## In2Ga5As7 (P1), +2.4% biaxial strain in the (100) plane
DFT-r2SCAN results
longest distance from As to its first shell of neighbours: 2.663 Å
strain normal to the (100) plane: -1.382 %

## ordered Cs0.5Rb0.5MgF3 (P-6m2)
mBJ results
calculated smallest direct gap: 10.03 eV

## NbWS3Te (P3m1), +1.6% biaxial strain in the (0001) plane, other dimensions held
DFT (LDA) results
density of states within about 0.2 eV of the Fermi level: 0.474 states/eV per atom

## wurtzite gallium nitride, +2.4% biaxial strain in the (11-20) plane
DFT-PBE results
remark: doubtful
static permittivity: 11.7
measured: unstrained GaN (P63mc): static permittivity = 9 (300 K)